formula  case  functional  remark  initial-state O 1s binding-energy shift (relative to its element's mean in the defect-free film) [eV]  initial-state O 1s binding-energy shift (relative to the same atom without the defect) [eV]
a-InGaZnO4 (cooling rate 270 K/ps)  O atom (bonded to 1 In and 3 Zn; 2.85 Å from the defect) at interstitial H (charge +1; as a hydroxyl; nearest metals Ga at 2.4 Å, Zn at 2.4 Å, Zn at 2.6 Å, Zn at 2.9 Å and Zn at 3.2 Å)  r2SCAN meta-GGA  not checked against measurements; a learned potential made the glass; without the cell's charged background, about 0.2 eV higher per unit of positive charge; with the core hole its sign may differ  0.49  0.09